Compound; Symmetry; Method; Result; expt.
strontium zinc rhenium oxide Sr2ZnReO6; Fm-3m, No. 225; DFT (PBE); "density 6.718 g/cm³; mean distance to the nearest neighbour 2.129 Å; lattice constant a 8.026 Å; mean distance from the Sr site to its 12 nearest neighbours 2.838 Å"; -
GeO2; I4/mmm, No. 139; r2SCAN meta-GGA; "density 2.720 g/cm³; mean distance to the nearest neighbour 1.719 Å; lattice constant a 9.549 Å; lattice constant c 5.605 Å; mean distance from the Ge site to its 4 nearest neighbours 1.722 Å"; GeO2 (tetragonal, P42/mnm): density 6.239 g/cm³ (298 K)